Simulation summary

At the RPBE level, TaC in Fm3̄m (shear plane (001), shear direction [110], remaining stresses zero) (remark: the same calculation in r2SCAN missed its lab check; in r2SCAN an instability sets in before the peak) shows an ideal shear strength (first peak of the true stress) of 33.8 GPa. At the r2SCAN level, ZrN in Fm3̄m ((110)[11̄0] shear with a fixed superimposed hydrostatic pressure of 8 GPa, other stresses relaxed to their hydrostatic values, stress and strain in excess of the hydrostatic preload) (remark: not checked against measurements; in r2SCAN an instability sets in before the peak) shows an ideal shear strength (first peak of the true stress) of 31.6 GPa and an engineering shear strain at the peak stress of 21 %. According to r2SCAN, VAl₃ in I4/mmm (D0₂₂, ideal shear in the (010)[100] system, relaxed (other stresses zero)) (remark: this method missed its lab check) has an ideal shear strength (first peak of the true stress) of 25.1 GPa and a ratio of the ideal strength to the shear modulus of 0.168. According to r2SCAN, BAs in F4̄3m (shear plane (001), shear direction [110], remaining stresses zero) (remark: this method missed its lab check) has an ideal shear strength (first peak of the true stress) of 29.2 GPa and a ratio of the ideal strength to the shear modulus of 0.187. According to RPBE, AlAs in F4̄3m (shear plane (001), shear direction [100], remaining stresses zero) (remark: the same calculation in r2SCAN missed its lab check) has an ideal shear strength (first peak of the true stress) of 12.0 GPa. According to PBEsol, Ti2AlC in P63/mmc (MAX-phase structure, in shear on (0001) along [2-1-10], other stresses relaxed) (remark: the same calculation in r2SCAN missed its lab check) has an ideal shear strength (first peak of the true stress) of 10.8 GPa. According to PBEsol, CoAl in Pm3̄m ((110)[001] shear with a fixed superimposed hydrostatic pressure of 8 GPa, other stresses relaxed to their hydrostatic values, stress and strain in excess of the hydrostatic preload) (remark: not checked against measurements) has an ideal shear strength (first peak of the true stress) of 26.2 GPa and an engineering shear strain at the peak stress of 28 %.